Calculated properties

Boltzmann equation in r2SCAN+rVV10 gives half-Heusler ZrRuTe (temperature: 300) an average lattice thermal conductivity at room temperature (r2SCAN+rVV10) of 19.4 W/(m K), a smallest principal value of the lattice thermal conductivity tensor at room temperature from the Boltzmann transport equation with r²SCAN of 19.35 W/(m K), a ratio of κL in the most conductive direction to that in the least conductive at room temperature (Boltzmann transport, r²SCAN) of 1.00, an average frequency-normalised phonon linewidth at room temperature (Boltzmann transport, r2SCAN) of 0.33 % and a proportion of κL due to wave-like phonon tunnelling at room temperature (Boltzmann equation, r2SCAN) of 0.49 %. r²SCAN gives Mg2HfB6 (R-3m) a theoretical energy gap of 0.00 eV. r²SCAN predicts that monoclinic CsGe8H (P2/m, #10) has a compression modulus of 41 GPa. r2SCAN+rVV10 gives monoclinic As2TeO8 (C2/m, #12) (temperature: 300) a κph ∥ c (300 K, BTE, r2SCAN) of 10.12 W/(m K). r2SCAN+rVV10 gives Sn5Te3SeS (R3m) a D_calc of 6.17 g/cc, a decomposition energy ΔEd (compound minus competing phases) of 38 meV atom⁻¹ and a cohesive energy of 3.36 eV per atom. r²SCAN predicts that hexagonal LaAu2Hg3 (P6/mmm, #191) has a net magnetic moment μ of 0.00 μ_B/atom. r²SCAN predicts that hexagonal YZnSi (P6_3/mmc, #194) has a D_calc of 5.17 g/cc, a decomposition energy ΔEd (compound minus competing phases) of 8 meV atom⁻¹, a cohesive energy of 4.14 eV per atom and an electronic density of states at the Fermi level N(EF) of 0.44 per eV per atom. r²SCAN gives YCuGaSi (Cmcm) an E_f of -0.68 eV per atom. r2SCAN+rVV10 gives MoNS (R-3m) (temperature: 300) a κL (avg., isotopically pure, 300 K, r2SCAN-BTE) of 83.87 W/(m K), a four-phonon (4ph) share of scattering among the phonons responsible for heat transport at room temperature from the Peierls–Boltzmann equation in r2SCAN of 1.1 % and a cutoff MFP giving half of the total lattice thermal conductivity at room temperature by the BTE with the r2SCAN meta-GGA of 164.2 nm. r²SCAN predicts that the orthorhombic Co2NiPt (110) surface (Cmcm, #63) has a surface formation energy of 2.16 J/m². r2SCAN+rVV10 predicts that the tetragonal Ba2Zn (107) surface (I4/mmm, #139) has a WF of 2.51 eV. HSE06 predicts that Y2AsN3 (Cm) has a hole Fermi surface complexity factor (HSE06) of 4.8, a hole mass mh along the lowest-mass direction with the HSE06 hybrid functional of 0.30 m_0, a HSE06-calculated hole mass mh along the highest-mass direction of 2.89 m_0, a HSE06 minimum direct VB1–VB2 splitting near the VBM of 1.57 eV, an assured HSE06 complexity factor for holes of 2.2 and an assured m*_DOS,h (HSE06) of 1.40 m_0. perturbation theory (r2SCAN) gives SnTe (R3m) (temperature: 300, bands: hse06, carriers: holes, doping: 19) an ε∞ (AMSET input) of 36.2. r2SCAN+rVV10 gives monoclinic Cs2AlOHF5 (C2/m, #12) a V/N of 16.6 Å³ per atom. r2SCAN with the coupling to phonons gives rhombohedral Nd3Th (R-3m, #166) an electronic specific heat coefficient γ calculated with r2SCAN of 26.47 mJ/(mol K²). r²SCAN predicts that orthorhombic Ti4ZnB6 (Cmmm, #65) has an E_f of -0.95 eV per atom. r²SCAN gives Ba2Pt2Zn (I4/mmm) a V/N of 29.0 Å³ per atom. r2SCAN+U predicts that monoclinic AlCrO2(OH)2 (Pm, #6) has a V/N of 7.4 Å³ per atom. r2SCAN+U predicts that orthorhombic BaPb3Fe2Nb2O12 (Pmn2_1, #31) has a V/N of 13.2 Å³ per atom. r2SCAN+rVV10 gives the monoclinic TlSb2I3 (100) surface (C2/m, #12) a surface formation energy of 0.14 J/m². r²SCAN predicts that hexagonal LaPd2Cd3 (P6/mmm, #191) has a shear modulus of 26 GPa and an E of 71 GPa. r²SCAN gives hexagonal Ga2PSe (P6_3mc, #186) a high-frequency dielectric constant ε∞ (r2SCAN) of 8.19. r²SCAN predicts that Cu3AlGeS5 (P21) has a net magnetic moment μ of 0.00 μ_B/atom. phonons alone in r2SCAN, at 300 K gives rhombohedral Mg10N (R-3m, #166) a r2SCAN electron mean free path at room temperature of 18.6 nm.